Computed values

When B$_{2}$BeCSc$_{2}$(0001) (P-6m2) is calculated with DFT-r2SCAN, the surface energy σ is 2.16 J/m2.

When CuO$_{6}$V$_{2}$(110) (P-1) is calculated with r2SCAN+U, the surface energy σ is 0.45 J/m2.